SG4 gives Ge substituting for Pt in L11 PtCu [R-3m] (1 in 16) (remark: doubtful: it includes the strain energy of another functional's geometry) a substitutional energy of 0.09 eV.

r2SCAN meta-GGA gives Mo substituting for Bi (site 2 of 2) in rhombohedral BaBiO3 [R-3] (1 in 6) a substitutional energy of -4.57 eV.

HSE06 hybrid DFT gives the point defect Be_Pd in L12 Pd3Fe [Pm-3m, #221] (sublattice concentration 1/24) (remark: doubtful: it includes the strain energy of another functional's geometry) a substitutional energy of -0.33 eV.

r2SCAN+rVV10 gives Co substituting for Ni in MgTiNi4 [F-43m] (1 in 16) a substitutional energy of 0.50 eV.

HSE06 hybrid DFT predicts that the point defect As_Ge (5-fold site) in RuLaGe3 [I4mm, #107] (sublattice concentration 1/15) has a substitutional energy of -0.55 eV.

r2SCAN+D3(BJ) gives the point defect Ca_Na in Ba2LiNaH6 [P4/mmm, #123] (sublattice concentration 1/4) (remark: doubtful: it includes the strain energy of another functional's geometry) a substitutional energy of 0.43 eV.

BLYP predicts that Sn substituting for Zr in a sheet of ZrPtSSe3 (1 in 6) (remark: doubtful: it includes the strain energy of another functional's geometry) has a substitutional energy of 3.58 eV.

MACE-MPA-0 (machine-learned potential) predicts that P substituting for O (site 1 of 2) in ramsdellite TiO2 [Pnma] (1 in 16) has a substitutional energy of 6.51 eV.